First-principles data

| Compound | Symmetry | Case | Theory | Remark | E$_{vac}$ − E$_{CBM}$ [eV] | expt. |
|---|---|---|---|---|---|---|
| Sb$_{2}$Te$_{3}$ (antimony tritelluride) | R$\bar{3}$m | sheet, thickness of 2 layers | revPBE+D3 | - | 4.2 | - |
| Al$_{2}$CaSi$_{2}$ | - | (11-20) film, about 8 Å thick, with strontium in place of the outermost calcium | DFT-PBE | - | 3.1 | - |
| CaYAsS | P4/mmm | (110) surface, 11.4 Å film | revPBE | - | 3.5 | - |
| ZnCdS$_{2}$ (11$\bar{2}$0) | P3m1 | slab thickness = 5.9 Å | DFT (LDA) | - | 4.0 | - |
| wurtzite ZnSe | P63mc | (10-10) surface, 10.3 Å film | HSE06@PBE | - | 3.6 | ZnSe (F-43m): electron affinity = 4.09 eV (approximate value) |
| AlBAs$_{2}$ | - | (11-20) film, ~9 Å thick ({110} of the parent cubic lattice), outermost As replaced by Sb | DFT-PBEsol | - | 4.4 | - |
| LiBO2 | I-42d | (110) surface, 7.4 Å film | HSE06@PBE | - | 0.8 | - |
| BiSnSbTe$_{4}$ | R3m | sheet, thickness of 2 layers | HSEsol | doubtful | 4.4 | - |